Crystal; System; Functional; Remark; Result
hydroxylated m-HfO2(-111) with terminal and bridging OH coverages of 2.3 and 2.3 nm⁻²; "surface O atom (bonded to 3 Hf, and to Hf of the adsorbate; 1.5 Å below the adsorbate-free surface's top heavy atom) beside the adsorbed product of the step O-H* + O-Hf(NMe2)3* → (O)2Hf(NMe2)2* + HNMe2 (earlier: Hf(NMe2)4 binds at O-H and loses NMe2 as HNMe2), coverage 0.76 per nm²"; HSE06 ΔSCF on r2SCAN+rVV10 geometries; "its lab check passed, but had no case like this; the product may have lower forms"; "binding energy Eb of the oxygen 1s level with respect to the vacuum level of the surface without adsorbates (calibrated to one measured line) 535.34 eV; O 1s BE shift from the substrate signal 0.15 eV"
clean (0001)-oriented α-Al2O3 surface; "surface O atom (bonded to 3 Al, and to Mo of the adsorbate; level with the adsorbate-free surface's top heavy atom; one of 2 alike) beside reacted MoF6 (split into F4Mo (on Al and O) and 2 × F (on Al)), coverage 0.73 per nm²"; r2SCAN ΔSCF on r2SCAN+rVV10 geometries; "its lab check passed, but had no case like this; other products may be lower"; "binding energy Eb of the oxygen 1s level with respect to the vacuum level of the surface without adsorbates (calibrated to one measured line) 536.33 eV; O 1s BE shift from the substrate signal 0.99 eV; initial-state contribution to the O 1s core-level shift relative to the substrate peak 1.43 eV; O 1s XPS shift due to final-state effects, measured from the substrate's own peak -0.44 eV"
(101)-oriented α-cristobalite SiO2 with a single-silanol surface concentration of 4.9 × 10¹⁴ cm⁻²; "O atom (in C2H8HfInO3; bonded to Hf and In; accepting an H bond from O) of the adsorbed product of the step Hf-O-H* + InMe3 → Hf-O-InMe2* + CH4 (earlier: HfCl4 binds at O-H and loses Cl as HCl, then H2O replaces the grafted group's Cl with OH, releasing HCl (three times)), coverage 0.61 per nm²"; HSE06 ΔSCF on r2SCAN+rVV10 geometries; "its lab check passed, but had no case like this; the product may have lower forms"; "binding energy Eb of the oxygen 1s level with respect to the vacuum level of the surface without adsorbates (calibrated to one measured line) 535.48 eV; O 1s BE shift from the substrate signal -2.47 eV"
Ru(0001)-(2×2) with 0.25 ML of O in hcp sites; "surface O atom (bonded to Ru, and to Si of the adsorbate; 0.9 Å above the adsorbate-free surface's top heavy atom) beside reacted SiH3 (split into SiH2 (on O and Ru) and H (on Ru)), coverage 0.99 per nm²"; PBEsol ΔSCF on r2SCAN+rVV10 geometries; "its lab check passed, but had no case like this; other products may be lower"; O 1s core-level binding energy relative to EF (calibrated against one experimental peak) 529.24 eV